Simulation summary

ωB97M-V//ωB97X-D3(BJ) gives the gas-phase reaction MoO2Br2 + Si(OH)(CH3)(OSiH3)2 → MoO2(OSi(CH3)(OSiH3)2)Br + HBr (second reactant: a molecular model of a silanol beside a methyl; surface modeled: a low-k organosilicate) (remark: not checked against measurements) a ΔH of reaction at 298 K of -6.1 kJ/mol, a Δ$_r$G(100 °C, 1 bar) of 15.0 kJ/mol, a Δ$_r$G(200 °C, 1 bar) of 20.9 kJ/mol, a Δ$_r$G(300 °C, 1 bar) of 26.7 kJ/mol and a Δ$_r$G(400 °C, 1 bar) of 32.5 kJ/mol. PBE0-D3(BJ) predicts that the gas-phase reaction SiI3OCH(CH2N(CH3)2)(CH3) → SiI3OC(CH2)(CH3) + HN(CH3)2 (remark: not checked against measurements) has a molar reaction enthalpy at 298 K of 83.1 kJ/mol and a reaction entropy at 298 K and 1 bar of 198 J/(mol K). ωB97M(2)//PBE0-D3(BJ) predicts that the gas-phase reaction ZnMe(NHiPr) → ZnMe(NH2) + propene (remark: not checked against measurements) has an enthalpy change of the reaction at 298 K of 66.5 kJ/mol. r2SCAN-D4//PBE0-D3(BJ) predicts that the gas-phase reaction CH3CHCHCCH → CH2CCHCCH + H2 (remark: not checked against measurements) has a molar reaction enthalpy at 298 K of 181.3 kJ/mol. ωB97M-V//PBE0-D3(BJ) predicts that the gas-phase reaction SiH3Me + HF → SiH2MeF + H2 has an enthalpy change of the reaction at 298 K of -123.5 kJ/mol, a Gibbs free energy of reaction at 298 K and 1 bar of -120 kJ/mol, a Gibbs free energy of reaction at 500 K and 1 bar of -118 kJ/mol and a Gibbs free energy of reaction at 700 K and 1 bar of -116 kJ/mol. PBE0-D3(BJ) predicts that the gas-phase reaction Ti(tBu)4 → TiH(tBu)3 + Me2C=CH2 (remark: not checked against measurements) has an enthalpy change of the reaction at 298 K of 102.7 kJ/mol and a reaction entropy at 298 K and 1 bar of 217 J/(mol K). PW6B95-D3(BJ)//ωB97X-D3(BJ) predicts that gas-phase ligand exchange between TaI$_5$ and Zn(C$_2$H$_5$)$_2$ to form Ta(C$_2$H$_5$)I$_4$ and Zn(C$_2$H$_5$)I (remark: not checked against measurements) has a ΔH of reaction at 298 K of -60.9 kJ/mol. optB88-vdW//PBE0-D3(BJ) predicts that the gas-phase reaction AlH2(Me-amd) → AlH2 + Me-amd (Me-amd: N,N'-dimethylacetamidinate) (remark: not checked against measurements) has a molar reaction enthalpy at 298 K of 472.1 kJ/mol. ωB97M(2)//PBE0-D3(BJ) predicts that the gas-phase reaction Ta(NtBu)(NEtMe)3 → Ta(NtBu)(NHMe)(NEtMe)2 + C2H4 (remark: not checked against measurements) has an enthalpy change of the reaction at 298 K of 86.8 kJ/mol. ωB97M(2)//PBE0-D3(BJ) predicts that the gas-phase reaction BiH2(OtBu) → BiH + tBuOH (remark: not checked against measurements; spin-orbit coupling is treated only roughly) has an enthalpy change of the reaction at 298 K of -1.0 kJ/mol. PW6B95-D3(BJ)//ωB97X-D3(BJ) gives gas-phase ligand exchange between Rh(CH$_2$CHCH$_2$)(CO)$_2$ and SiH$_2$Cl$_2$ to form RhCl(CO)$_2$ and SiH$_2$ClCH$_2$CHCH$_2$ (remark: not checked against measurements) a ΔH of reaction at 298 K of 115.1 kJ/mol. ωB97M-V//ωB97X-D3(BJ) predicts that the gas-phase oxidative addition of SiH$_4$ to CoCl$_2$ to form CoH(SiH$_3$)Cl$_2$ (remark: this method missed its lab check on transition metals' reaction enthalpies; a species has a lower, rearranged form; a species is a high-lying sextet, not what would really form) has a ΔH of reaction at 298 K of 320.2 kJ/mol, a Δ$_r$G(100 °C, 1 bar) of 353.2 kJ/mol, a Δ$_r$G(200 °C, 1 bar) of 362.2 kJ/mol, a Δ$_r$G(300 °C, 1 bar) of 370.8 kJ/mol and a Δ$_r$G(400 °C, 1 bar) of 379.3 kJ/mol.